Calculated properties

- the reaction cyclo[C(CH3)(Si)CHCHCHCH]* → (MeCp)* + Si* on Si-terminated HfSi(210) (axes b < c < a): optB88-vdW//rev-vdW-DF2 (remark: not checked against measurements) ΔE of reaction with adsorbates at infinite separation -0.97 eV
- a-AlN, reaction Al-N + CH3OH → Al-OCH3 + H-N of one molecule with one Al-N bond, one representative scissile bond (1.89 Å), attacked Al centre bound to 4 N, leaving-group N bound to 4 Al at 100°, 121° and 122° to the scissile bond: r2SCAN on r2SCAN+rVV10 geometries (remark: the same calculation in r2SCAN+rVV10 missed its lab check on reaction energies; a learned potential made the glass; other bonds change too; the search is unsure in glasses with a metal; the molecule falls apart with no barrier; the attacked bond doesn't fully break) overall reaction energy from the free gas molecule and guest-free glass to the product (negative if downhill) 5.64 eV
- δ-ZnCl2(100) surface, ligand transfer Cl* + Hacac → acac* + HCl, which hands acac to a top Zn atom (originally bonded to 4 Cl), periodic surface cell, 1.82 nm² in area: rev-vdW-DF2//r2SCAN+rVV10 (remark: not checked against measurements; the product has a lower form) reaction energy from the separated reactants to the separated products 0.90 eV, E_des(product) 0.31 eV
- CH3NH2* → CH2NH2* + H* on the Mo/Si-terminated (110) surface of tetragonal MoSi2: rev-vdW-DF2 (remark: not checked against measurements) ΔE of reaction with adsorbates at infinite separation 0.50 eV
- CH3C(CH3)NCCHN* dissociation to CH3C(CH2)NCCHN* + H* on the CoSi2(110) surface exposing both Co and Si: optB88-vdW//rev-vdW-DF2 (remark: not checked against measurements) ΔE of reaction with adsorbates at infinite separation 0.42 eV
- amorphous InGaZnO4, reaction Zn-O + CH3OH → Zn-OCH3 + H-O of one molecule with one Zn-O bond, at one 1.99 Å bond picked as typical, with the attacked Zn bonded to 5 O, and the leaving O to 3 Zn and 1 Ga at angles of 101°, 105° and 132° to the bond: PBE0-D3(BJ) on r2SCAN+rVV10 geometries (remark: the same calculation in r2SCAN+rVV10 missed its lab check on reaction energies; a learned potential made the glass; other bonds change too; the search is unsure in glasses with a metal) overall reaction energy from the free gas molecule and guest-free glass to the product (negative if downhill) 2.79 eV
- elementary step CH3CH2CH2CH2* → CH3CH2CH2CH* + H* on the Si-terminated (210) surface of TiSi (cell with b < c < a): r2SCAN+rVV10//rev-vdW-DF2 (remark: not checked against measurements) ΔE of reaction with adsorbates at infinite separation -0.24 eV
- organosilicate glass (SiCOH) with one methyl group to each Si (modelled as Si22C22O33H66), reaction Si-O + CH3OH → Si-OCH3 + H-O of one molecule with one Si-O bond, at one 1.63 Å bond picked for a low transition state, with the attacked Si bonded to 3 O and 1 C, and the leaving O to 2 Si at an angle of 132° to the bond: rev-vdW-DF2 on r2SCAN+rVV10 geometries (remark: the same calculation in r2SCAN+rVV10 missed its lab check on reaction energies; the glass is a bond-switching model) overall reaction energy from the free gas molecule and guest-free glass to the product (negative if downhill) 0.12 eV
- a-Si2N2O slab carrying 1.7 NH2, 3.4 OH and 3.4 NH per nm² of surface, etch step (*N)(*O)2Si(NH2) + HF(g) + NH3(g) → (*O)2SiF(NH2) + *NH + NH3(g) (HF breaking the Si-N back bond, with NH3 as the proton's relay), central Si with r(Si–O) = 1.63, 1.64 Å and r(Si–N) = 1.71, 1.72 Å before reaction, scissile bond 1.72 Å, A_cell = 1.18 nm²: HSE06-D3(BJ)//r2SCAN+rVV10 (remark: not checked against measurements; its edge-sharing tetrahedra may be unusually reactive; one patch of a glass that a learned potential made; one site of one small amorphous model; the surface is metastable, as it has a lower form) reaction energy from separated reactants to separated products -0.44 eV, ΔE (separated reactants → adsorbed products) -1.16 eV, E_des of the gaseous product 0.71 eV
- the reaction cyclo[CH(O)CH2CH2CHCHCH2CH2CH]* → cyclo[CCH(O)CH2CH2CHCHCH2CH2]* + H* on Ir(100): r2SCAN+rVV10//rev-vdW-DF2 (remark: not checked against measurements) ΔE of reaction with adsorbates at infinite separation -1.06 eV
- surface reaction Hf(N(CH3)2)4(NH3)* → Hf(N(CH3)2)4* + NH3* on HfN(100) with mixed Hf/N termination: optB88-vdW//rev-vdW-DF2 (remark: this method puts whole depositions too far uphill) ΔE of reaction with adsorbates at infinite separation -0.78 eV
- InN(0001) with adsorbed H, reaction H* + H* → H2(g) (recombinative desorption) at two neighbouring top atoms (In-H and In-H), θ_H = 0.75 ML, cell area 1.30 nm²: RPBE//r2SCAN+rVV10 (remark: not checked against measurements) energy change of reaction, final state = separated products 0.39 eV
- ZrF3(ads) → ZrF2(ads) + F(ads) on clean Si-terminated ZrSi2(021), axes c < a < b: optB88-vdW//rev-vdW-DF2 (remark: this method puts whole depositions too far uphill) ΔE of reaction with adsorbates at infinite separation 0.35 eV
- monolayer MoSe2, etch step F2(g) → 2 F (together on 1 Se) (F2 breaking its F-F bond), simulation box with 1.51 nm² in-plane area: HSE06-D3(BJ)//r2SCAN+rVV10 (remark: not checked against measurements) energy change on forming the product from the separated reactants -1.93 eV
- SiI2OH* → SiIOH* + I* on the Si-terminated Mo5Si3(110) surface: rev-vdW-DF2 (remark: not checked against measurements) ΔE of reaction with adsorbates at infinite separation -0.88 eV
- silanol-terminated SiO2(101) in the α-cristobalite structure, αOH = 4.9 OH/nm² (single silanols only), reaction O-SiH2(NHtBu)* + OH → O-SiH(NHtBu)(OH)* + H (ligand's substitution by a radical; following O-H* + SiH2(NHtBu)2 → O-SiH2(NHtBu)* + tBuNH2; the grafted Si is bonded to one O of the surface), slab model with a 1.63 nm² lateral cell: HSE06-D3(BJ)//r2SCAN+rVV10 (remark: not checked against measurements; other bonds change too) reaction energy from separated reactants to separated products -0.06 eV
- reaction H2* + I* → HI* + H* on Al/Cu-terminated η2-CuAl(001) (axes b < c < a): r2SCAN+rVV10//rev-vdW-DF2 (remark: not checked against measurements) ΔE of reaction with adsorbates at infinite separation 1.43 eV
- a-HfSiO4, reaction Si-O + HCl → Si-Cl + H-O of one molecule with one Si-O bond, one scissile bond (1.57 Å, chosen for a low TS), attacked Si center bound to 4 O, leaving-group O to 1 Si and 1 Hf at 163° to the scissile bond: r2SCAN on r2SCAN+rVV10 geometries (remark: the same calculation in r2SCAN+rVV10 missed its lab check on reaction energies; a learned potential made the glass; other bonds change too; the search is unsure in glasses with a metal; the molecule splits at another bond first; the attacked bond doesn't fully break) overall reaction energy from the free gas molecule and guest-free glass to the product (negative if downhill) 0.92 eV
- biaxially strained GaN(10-10) (+1.5% in plane, otherwise clean), reaction H* + H* → H2(g) (recombinative desorption) at two bonded surface atoms (Ga-H and N-H), slab model with a 1.35 nm² lateral cell: rev-vdW-DF2//r2SCAN+rVV10 (remark: not checked against measurements) energy change of reaction, final state = separated products 1.72 eV, energy of reaction to the adsorbed products (desorption not included) 1.62 eV, energy required to desorb the gaseous product 0.10 eV
- clean (010) facet of β-Ga2O3, ligand transfer O* + CCl4 → O-CCl3* + Cl*, which hands Cl to a top Ga atom (originally bonded to 3 O), periodic surface cell, 1.37 nm² in area: RPBE//r2SCAN+rVV10 (remark: not checked against measurements; includes a rearrangement of the surface; the surface is metastable, as it has a lower form) energy of the product relative to the separated reactants -2.12 eV
- fluorine-passivated Si0.5Ge0.5(100)-2×1 surface with a single F bonded to every dimer atom, etch step (*GeF)(*Si)2SiF + F2(g) → (*GeF)(*Si)SiF2 + *SiF (F2 breaking the Si-Si back bond), Si site, nearest neighbors before the step: F 1.59 Å, Si 2.35 Å, Si 2.35 Å, Ge 2.47 Å, bond broken: 2.35 Å, cell area: 1.22 nm²: rev-vdW-DF2//r2SCAN+rVV10 (remark: not checked against measurements; one random arrangement of the alloy) energy change on forming the product from the separated reactants -6.95 eV
- H/Si(110) at a coverage of one H on every top-layer Si atom, etch step (*Si)SiF3 + F2(g) → *SiF + SiF4(g) (F2 breaking the last Si-Si back bond; once the site has reacted with 2 HF), simulation box with 1.25 nm² in-plane area: RPBE//r2SCAN+rVV10 (remark: not checked against measurements; may include the relief of strain in an etched pit) reaction energy from separated reactants to separated products -9.43 eV
- surface AlH(CH3)2 splitting into AlH(CH3) and CH3, all adsorbed, on Al/Ni-terminated NiAl(110) precovered with 2.4 acac per nm², 1.64 nm² cell, acac: acetylacetonate: rev-vdW-DF2 (remark: this method puts whole depositions too far uphill; an adsorbed state may be short-lived) ΔE of reaction with adsorbates at infinite separation -0.36 eV
- reaction Si2H6* → 2 SiH3* on Si-terminated Mo3Si(110) precovered with 8.9 Si per nm², slab area 1.35 × 10⁻¹⁴ cm² per cell: optB88-vdW//rev-vdW-DF2 (remark: not checked against measurements) ΔE of reaction with adsorbates at infinite separation -1.06 eV